* cyclo[CH2CH2CH2CH2CH2] adsorbed on Al/Ru-terminated RuAl(110): detailed balance with unit sticking on r2SCAN+rVV10//rev-vdW-DF2 (remark: the same calculation in rev-vdW-DF2 missed its lab check on binding energies; the slab's lower magnetic state isn't used) log10(k_des/s⁻¹) at 200 °C 7.9, log10(k_des/s⁻¹) at 300 °C 9.4, log10(k_des/s⁻¹) at 400 °C 10.4
* CH₃OH adsorbed on the Al/Cu-terminated (001) surface of η2-CuAl, indexed with b < c < a: detailed balance with unit sticking on rev-vdW-DF2 (remark: this method missed its lab check on binding energies) log10(k_des/s⁻¹) at 200 °C 6.3, log10(k_des/s⁻¹) at 300 °C 8.0, log10(k_des/s⁻¹) at 400 °C 9.1
* AlClI₂ adsorbed on θ-CuAl₂(101) (Al/Cu-terminated): detailed balance with unit sticking on RPBE//rev-vdW-DF2 (remark: the same calculation in rev-vdW-DF2 missed its lab check on binding energies; some starts fell apart, so it may be short-lived) log10(k_des/s⁻¹) at 200 °C 7.9, log10(k_des/s⁻¹) at 300 °C 9.4, log10(k_des/s⁻¹) at 400 °C 10.4
* Al(CH3)2Cl adsorbed on Al-terminated D023-ZrAl3(110): detailed balance with unit sticking on RPBE//rev-vdW-DF2 (remark: the same calculation in rev-vdW-DF2 missed its lab check on binding energies; some starts fell apart, so it may be short-lived) log10(k_des/s⁻¹) at 200 °C 12.1, log10(k_des/s⁻¹) at 300 °C 13.1, log10(k_des/s⁻¹) at 400 °C 13.7
* CH3CCH adsorbed on Al-terminated NiAl(100): detailed balance with unit sticking on r2SCAN+rVV10//rev-vdW-DF2 (remark: the same calculation in rev-vdW-DF2 missed its lab check on binding energies) log10(k_des/s⁻¹) at 200 °C -13.5, log10(k_des/s⁻¹) at 300 °C -8.0, log10(k_des/s⁻¹) at 400 °C -4.3
* Ir(C2H4)2Cp adsorbed on Ir(211): detailed balance with unit sticking on rev-vdW-DF2 (remark: this method missed its lab check on binding energies; an adsorbate's ring lies on the surface, and has nearly left its metal; some starts fell apart, so it may be short-lived) log10(k_des/s⁻¹) at 200 °C -34.6, log10(k_des/s⁻¹) at 300 °C -25.3, log10(k_des/s⁻¹) at 400 °C -18.8
* Ni(acac)2 adsorbed on Ni/Si-terminated NiSi(010) (axes b < a < c), acac: acetylacetonate: detailed balance with unit sticking on r2SCAN+rVV10//rev-vdW-DF2 (remark: the same calculation in rev-vdW-DF2 missed its lab check on binding energies) log10(k_des/s⁻¹) at 200 °C -24.8, log10(k_des/s⁻¹) at 300 °C -17.1, log10(k_des/s⁻¹) at 400 °C -11.8